Within CCSD(T)//ωB97X-D3(BJ), dissociative electron ionisation of an isolated ScOCl molecule into ScCl⁺, atomic oxygen and 2 outgoing electrons (remark: not checked against measurements; a large triples correction) is found to have a thermochemical threshold E<sub>th</sub>(0 K) of 13.78 eV.
The etch step (*N)2(*NH)SiF + CHF3(g) → (*N)2SiF2···*NH(CHF2) (CHF3 adding across the Si-N back bond (to *NH)) on β-Si<sub>3</sub>N<sub>4</sub>(0001) at surface densities of 6.0 F nm⁻² and 6.0 NH nm⁻² (supercell cross-section 1.50 nm²) was studied in HSE06-D3(BJ)//r2SCAN+rVV10 with a CCSD(T) cluster correction (remark: r2SCAN+rVV10 missed its lab check on barriers), where its ΔE‡ relative to the adsorbed reactants equals 4.03 eV, its E(TS) − E(separated reactants) equals 3.80 eV, its reverse barrier equals 0.77 eV and its overall reaction barrier, taken as the greatest climb from any state to one after it equals 4.03 eV.